elpasolite Rb2KCrF6, with the lattice vectors of Rb2AgCrF6
functional: DFT-PBE
magnetic moment: 0.30 μB/atom

Y5Ni2Bi (I4/mcm)
functional: DFT-PBE
magnetic moment: 0.00 μB/atom

Co2PtAl (Pmmm), +1.6% biaxial strain in the (100) plane
functional: DFT-PBE
magnetic moment: 0.66 μB/atom

ferric oxide (Fe2O3) (R-3c), ε_[11-20] = +2%, uniaxial
functional: DFT-PBE
magnetic moment: 0.40 μB/atom
measured: unstrained Fe2O3 (α (hematite), R-3c): saturation moment per atom = 0.002 μB (in a saturating field, along perpendicular to [111], weak ferromagnetic moment of canted antiferromagnet)